First-principles data

* hydroxylated α-cristobalite SiO2(101) (single silanols, 4.9 OH/nm²), reaction La-O-H* + Ti(OMe)4 → La-O-Ti(OMe)3* + MeOH (next cycle's ligand exchange; following O-H* + LaCp3 → O-La(C5H5)2* + CpH and then O-La(C5H5)2* + H2O → O-La(C5H5)(OH)* + CpH and then O-La(C5H5)(OH)* + H2O → O-La(OH)2* + CpH; the grafted La is bonded to two O and two OH of the surface), 1.63 nm² surface cell: HSE06-D3(BJ)//r2SCAN+rVV10 (remark: the starting surface has a lower form) lowest unoccupied level of the slab (after the step, with any gaseous product gone, relative to vacuum) -1.22 eV